Relaxed structures from a DFT study of C on O's site next to N on O's site in HfO2 (Pca21); at a 3-fold site of O

They can include metastable forms, forms that only their symmetry keeps from distorting, and reference structures, such as a clean host or a free molecule. Many lattices were held, and may come from another functional. Learned potentials proposed many of the starting structures, and made any amorphous part.

A supercell with the defect (1 C, 32 Hf, 1 N and 62 O atoms, charge +3), relaxed in r2SCAN:
96
Lattice="10.4922 0 0 0 5.0301 10.1176 5.2461 -10.0602 0" pbc="T T T"
Hf 5.417 -8.91 0.004
Hf 8.031 -6.206 0.017
Hf 5.409 -3.852 0.015
Hf 2.793 -1.16 0.008
O 11.827 -5.284 1.196
O 6.627 -0.198 1.228
O 6.634 -5.225 1.275
O 4 -4.862 1.284
O 9.245 -4.84 1.276
O 1.399 -0.207 1.299
O 4.014 0.227 1.255
O 9.253 0.203 1.267
O 5.966 -7.924 1.846
O 11.192 -7.917 1.819
O 8.557 -7.211 1.836
O 13.821 -7.185 1.838
O 5.93 -2.877 1.849
O 11.173 -2.875 1.829
O 3.365 -2.177 1.8
O 8.555 -2.156 1.83
Hf 12.864 -3.894 2.305
Hf 5.13 -1.102 2.385
Hf 5.127 -6.252 2.481
Hf 10.305 -6.225 2.522
Hf 7.695 -3.864 2.531
Hf 10.301 -1.154 2.533
Hf 7.7 1.175 2.511
Hf 2.465 1.134 2.558
O 11.758 -5.198 3.75
O 6.505 -5.277 3.811
O 9.092 -4.847 3.81
O 3.859 -4.51 3.836
O 1.197 -0.204 3.848
O 6.455 -0.236 3.771
O 3.886 -0.025 3.816
O 9.096 0.222 3.8
O 9.794 -7.244 4.329
O 15.033 -7.058 4.341
O 7.068 -2.812 4.337
O 9.825 -2.188 4.34
C 3.542 -3.224 4.429
N 12.807 -2.887 4.377
O 1.947 2.106 4.383
O 7.184 2.129 4.358
Hf 13.244 -6.263 5.118
Hf 8.078 -6.249 5.069
Hf 10.633 -3.911 5.066
Hf 8.068 -1.154 5.061
Hf 5.444 1.141 5.062
Hf 10.622 1.241 5.074
Hf 5.605 -3.965 5.188
Hf 2.691 -0.967 5.243
O 11.902 -5.2 6.31
O 14.534 -4.862 6.33
O 9.312 -4.844 6.323
O 6.64 -0.216 6.318
O 4.019 0.24 6.349
O 9.258 0.202 6.324
O 6.713 -5.23 6.369
O 11.834 -0.074 6.376
O 11.25 -2.799 6.775
O 5.96 2.166 6.849
O 5.962 -2.863 6.907
O 8.583 -2.177 6.852
O 3.319 -2.09 6.946
O 0.694 2.216 6.886
O 3.33 2.889 6.911
O 8.555 2.855 6.875
Hf 10.343 -6.214 7.608
Hf 15.558 -6.195 7.63
Hf 12.958 -3.847 7.588
Hf 5.084 -1.161 7.633
Hf 10.307 -1.168 7.589
Hf 7.679 1.155 7.601
Hf 7.741 -3.838 7.651
Hf 2.442 1.241 7.67
O 11.73 -5.206 8.831
O 11.701 -0.187 8.84
O 6.477 -5.235 8.875
O 9.112 -4.835 8.86
O 14.342 -4.818 8.86
O 6.471 -0.19 8.87
O 3.849 0.206 8.874
O 9.077 0.191 8.857
O 7.17 -2.876 9.432
O 12.403 -2.864 9.384
O 4.565 -2.159 9.444
O 9.774 -2.163 9.38
O 7.147 2.169 9.407
O 4.544 2.876 9.418
O 9.776 2.866 9.408
O 1.911 2.146 9.484
Hf 10.666 -3.835 10.087
Hf 13.29 -1.193 10.089
Hf 10.602 1.14 10.091
Hf 8.045 3.853 10.105

A supercell with the defect (1 C, 32 Hf, 1 N and 62 O atoms, charge +3), relaxed in HSE06:
96
Lattice="10.4922 0 0 0 5.0301 10.1176 5.2461 -10.0602 0" pbc="T T T"
Hf 5.413 -8.907 0.009
Hf 8.03 -6.209 0.025
Hf 5.405 -3.847 0.023
Hf 2.79 -1.163 0.014
O 11.836 -5.272 1.197
O 6.634 -0.189 1.233
O 6.641 -5.216 1.279
O 4.005 -4.869 1.295
O 9.252 -4.849 1.28
O 1.408 -0.197 1.303
O 4.024 0.22 1.255
O 9.261 0.192 1.271
O 5.974 -7.915 1.834
O 11.202 -7.905 1.804
O 8.566 -7.222 1.823
O 13.833 -7.198 1.823
O 5.939 -2.864 1.836
O 11.182 -2.864 1.816
O 3.375 -2.184 1.785
O 8.562 -2.167 1.82
Hf 12.86 -3.885 2.308
Hf 5.134 -1.097 2.385
Hf 5.133 -6.26 2.483
Hf 10.305 -6.228 2.528
Hf 7.693 -3.86 2.539
Hf 10.3 -1.157 2.54
Hf 7.7 1.18 2.518
Hf 2.465 1.136 2.562
O 6.492 -5.267 3.815
O 11.744 -5.187 3.751
O 9.08 -4.858 3.814
O 6.444 -0.223 3.774
O 3.875 -0.035 3.814
O 9.085 0.212 3.804
O 3.844 -4.498 3.852
O 1.188 -0.194 3.853
O 9.783 -7.256 4.317
O 15.02 -7.065 4.327
O 7.059 -2.803 4.329
O 9.82 -2.2 4.328
O 7.175 2.141 4.345
C 3.548 -3.246 4.431
N 12.82 -2.876 4.363
O 1.935 2.119 4.366
Hf 8.078 -6.253 5.075
Hf 13.244 -6.273 5.135
Hf 10.632 -3.913 5.074
Hf 8.068 -1.157 5.069
Hf 5.445 1.146 5.07
Hf 10.624 1.243 5.08
Hf 5.611 -3.96 5.202
Hf 2.691 -0.971 5.249
O 11.916 -5.189 6.313
O 9.328 -4.857 6.326
O 14.55 -4.877 6.335
O 6.652 -0.204 6.321
O 4.031 0.227 6.348
O 9.269 0.191 6.327
O 6.731 -5.214 6.373
O 11.846 -0.063 6.377
O 11.258 -2.788 6.762
O 8.593 -2.187 6.841
O 5.971 2.179 6.835
O 5.973 -2.851 6.903
O 3.328 -2.097 6.938
O 0.702 2.23 6.87
O 8.564 2.839 6.864
O 3.34 2.876 6.897
Hf 10.342 -6.219 7.616
Hf 15.559 -6.199 7.639
Hf 12.958 -3.841 7.592
Hf 5.081 -1.164 7.64
Hf 10.308 -1.172 7.593
Hf 7.678 1.155 7.61
Hf 7.743 -3.831 7.662
Hf 2.441 1.245 7.677
O 11.718 -5.195 8.834
O 11.686 -0.174 8.841
O 6.464 -5.224 8.879
O 9.1 -4.846 8.863
O 14.329 -4.828 8.864
O 6.457 -0.179 8.874
O 3.835 0.196 8.88
O 9.066 0.181 8.862
O 7.159 -2.866 9.424
O 12.391 -2.851 9.369
O 4.554 -2.169 9.434
O 9.762 -2.175 9.365
O 7.134 2.179 9.395
O 4.531 2.863 9.404
O 9.761 2.855 9.396
O 1.896 2.161 9.466
Hf 10.665 -3.829 10.09
Hf 13.288 -1.198 10.097
Hf 10.598 1.141 10.095
Hf 8.042 3.848 10.112

A supercell with the defect (1 C, 32 Hf, 1 N and 62 O atoms, charge +3), relaxed in PBEsol:
96
Lattice="10.4922 0 0 0 5.0301 10.1176 5.2461 -10.0602 0" pbc="T T T"
Hf 5.419 -8.913 0
Hf 8.032 -6.206 0.014
Hf 5.41 -3.853 0.014
Hf 2.796 -1.161 0.008
O 11.824 -5.288 1.199
O 6.627 -0.2 1.232
O 6.634 -5.225 1.279
O 4.001 -4.862 1.291
O 9.245 -4.839 1.279
O 1.399 -0.21 1.304
O 4.013 0.227 1.258
O 9.253 0.204 1.27
O 5.968 -7.927 1.841
O 11.192 -7.919 1.817
O 8.557 -7.211 1.833
O 13.823 -7.185 1.836
O 5.932 -2.878 1.846
O 11.17 -2.875 1.825
O 3.366 -2.176 1.805
O 8.556 -2.154 1.827
Hf 12.858 -3.893 2.305
Hf 5.13 -1.102 2.387
Hf 5.129 -6.256 2.478
Hf 10.303 -6.225 2.519
Hf 7.694 -3.864 2.529
Hf 10.3 -1.152 2.531
Hf 7.698 1.173 2.508
Hf 2.466 1.132 2.557
O 6.506 -5.277 3.815
O 11.761 -5.202 3.753
O 9.093 -4.845 3.813
O 3.858 -4.499 3.844
O 6.458 -0.237 3.776
O 3.888 -0.021 3.82
O 9.099 0.226 3.804
O 1.198 -0.205 3.852
O 9.794 -7.242 4.327
O 15.034 -7.052 4.34
O 7.069 -2.81 4.334
O 9.823 -2.186 4.338
C 3.534 -3.233 4.434
N 12.788 -2.892 4.38
O 1.947 2.107 4.378
O 7.185 2.126 4.356
Hf 13.242 -6.266 5.118
Hf 8.08 -6.245 5.067
Hf 10.638 -3.91 5.062
Hf 8.072 -1.15 5.059
Hf 5.444 1.14 5.059
Hf 10.626 1.242 5.071
Hf 5.608 -3.96 5.188
Hf 2.693 -0.971 5.242
O 11.899 -5.201 6.315
O 14.531 -4.856 6.333
O 9.312 -4.841 6.327
O 6.64 -0.216 6.322
O 9.259 0.205 6.328
O 6.712 -5.23 6.374
O 11.834 -0.074 6.379
O 4.021 0.24 6.355
O 11.25 -2.801 6.775
O 8.584 -2.174 6.85
O 5.961 2.166 6.844
O 5.966 -2.862 6.907
O 3.318 -2.089 6.946
O 0.696 2.216 6.882
O 3.331 2.891 6.908
O 8.556 2.857 6.874
Hf 10.343 -6.212 7.605
Hf 15.558 -6.192 7.626
Hf 7.743 -3.838 7.649
Hf 12.957 -3.848 7.585
Hf 5.083 -1.159 7.631
Hf 10.307 -1.168 7.587
Hf 7.678 1.153 7.598
Hf 2.443 1.24 7.667
O 11.732 -5.208 8.835
O 11.704 -0.189 8.843
O 6.48 -5.238 8.879
O 9.115 -4.835 8.865
O 14.343 -4.817 8.864
O 6.472 -0.191 8.875
O 3.851 0.207 8.879
O 9.078 0.191 8.86
O 7.171 -2.879 9.431
O 12.403 -2.866 9.383
O 4.566 -2.159 9.442
O 9.774 -2.163 9.378
O 7.147 2.166 9.403
O 4.544 2.876 9.416
O 9.776 2.867 9.403
O 1.912 2.143 9.484
Hf 10.668 -3.836 10.085
Hf 13.293 -1.193 10.088
Hf 10.603 1.138 10.088
Hf 8.047 3.852 10.103

A supercell with the defect (1 C, 32 Hf, 1 N and 62 O atoms, charge +3), relaxed in RPBE:
96
Lattice="10.4922 0 0 0 5.0301 10.1176 5.2461 -10.0602 0" pbc="T T T"
Hf 8.034 -6.205 0.007
Hf 5.413 -3.856 0.007
Hf 2.798 -1.161 0
O 11.813 -5.303 1.191
O 6.618 -0.214 1.222
O 6.624 -5.239 1.269
O 3.993 -4.853 1.276
O 9.233 -4.826 1.268
O 1.388 -0.223 1.292
O 4.002 0.237 1.254
O 9.242 0.219 1.259
O 11.175 -7.938 1.842
O 11.148 -2.894 1.847
O 3.347 -2.161 1.825
O 8.538 -2.136 1.846
O 5.952 -7.944 1.866
O 8.542 -7.196 1.856
O 13.803 -7.165 1.865
O 5.91 -2.901 1.873
Hf 12.858 -3.896 2.296
Hf 5.126 -1.113 2.386
Hf 5.126 -6.252 2.475
Hf 10.304 -6.223 2.513
Hf 7.695 -3.865 2.52
Hf 10.301 -1.151 2.522
Hf 7.698 1.17 2.503
Hf 2.467 1.128 2.552
O 11.78 -5.217 3.744
O 6.518 -5.285 3.805
O 9.106 -4.83 3.802
O 3.875 -4.489 3.82
O 6.467 -0.256 3.77
O 1.21 -0.218 3.838
O 3.903 -0.016 3.818
O 9.112 0.239 3.793
O 9.814 -7.222 4.349
O 7.078 -2.815 4.345
O 15.053 -7.036 4.362
C 3.535 -3.211 4.423
N 12.78 -2.902 4.39
O 9.837 -2.169 4.357
O 1.97 2.087 4.403
O 7.204 2.105 4.381
Hf 10.641 -3.906 5.05
Hf 13.241 -6.259 5.102
Hf 8.08 -6.242 5.06
Hf 8.072 -1.146 5.051
Hf 5.442 1.137 5.053
Hf 10.626 1.241 5.063
Hf 5.602 -3.954 5.173
Hf 2.694 -0.973 5.23
O 11.884 -5.216 6.303
O 9.296 -4.823 6.316
O 14.515 -4.842 6.317
O 6.625 -0.232 6.313
O 9.246 0.221 6.318
O 4.007 0.255 6.348
O 6.694 -5.244 6.359
O 11.822 -0.091 6.367
O 11.239 -2.818 6.792
O 5.949 -2.877 6.917
O 8.569 -2.158 6.868
O 5.941 2.146 6.87
O 0.68 2.195 6.906
O 3.314 2.912 6.931
O 8.539 2.879 6.895
O 3.311 -2.08 6.955
Hf 10.345 -6.208 7.597
Hf 15.557 -6.189 7.614
Hf 12.959 -3.852 7.577
Hf 7.743 -3.844 7.637
Hf 5.088 -1.157 7.626
Hf 10.307 -1.168 7.581
Hf 7.68 1.155 7.59
Hf 2.445 1.236 7.659
O 11.749 -5.223 8.825
O 11.721 -0.204 8.833
O 9.091 0.202 8.847
O 6.496 -5.253 8.865
O 9.131 -4.821 8.854
O 14.361 -4.802 8.851
O 6.489 -0.206 8.866
O 3.867 0.22 8.868
O 7.189 -2.896 9.447
O 12.423 -2.885 9.405
O 9.794 -2.146 9.401
O 7.169 2.147 9.428
O 4.567 2.896 9.44
O 9.799 2.886 9.424
O 4.585 -2.142 9.465
O 1.934 2.12 9.511
Hf 5.423 -3.885 10.11
Hf 10.67 -3.841 10.083
Hf 13.293 -1.191 10.081
Hf 10.605 1.138 10.08
Hf 8.049 3.856 10.094
